DFT results

formula, space group, case, functional, lowest optical phonon frequency at Γ (imaginary shown as negative) [cm-1]
GaAlN2, P3m1, +0.5% uniaxial strain along [1-100], DFT (PBEsol), 181.1
4H-Ge, -, "(0001) biaxial strain, ε = +2.25%", GFN1-xTB (tight binding), 41.66